Computed values

[PBEsol] Si3Ge3N8 in C2 (remark: doubtful: it includes the strain energy of another functional's geometry): energy relative to the composition-weighted average of Ge3N4 and Si3N4 in their I-43d forms = 0.945 meV atom⁻¹